Computed values

At the B3LYP level, ordered Zn0.5Cd0.5Te (space group P-4m2, tetragonal) (remark: doubtful: it includes the strain energy of another functional's geometry) shows a formation energy referenced to the F-43m phases of CdTe and ZnTe of 11.01 meV atom⁻¹.